DFT results

Formula; Symmetry; Functional; Electronic permittivity by r2SCAN
Sr2ZrSnO6; P2_1/c, No. 14; r2SCAN meta-GGA; 4.01
BaSbO3; C2/m; r2SCAN meta-GGA; 5.16
Si2ON2; Cmc21; r2SCAN meta-GGA; 3.19
Rb3Cu3As2; R-3m, No. 166; r2SCAN meta-GGA; 6.23
scheelite-type TlTcO4; -; r2SCAN meta-GGA; 3.91
Na2H2F3(HF2); Cm, No. 8; r2SCAN meta-GGA; 1.66
CsRbKTe3; Amm2, No. 38; r2SCAN meta-GGA; 4.04
Na2CuAlAs2; Ibam; r2SCAN meta-GGA; 8.75
Tl2MgO4; P4122; r2SCAN meta-GGA; 6.39
CaAlF5; P21/c; r2SCAN meta-GGA; 1.97
B3AsS2; R3m, No. 160; r2SCAN meta-GGA; 6.58
KSbS2; C2/c, No. 15; r2SCAN meta-GGA; 5.05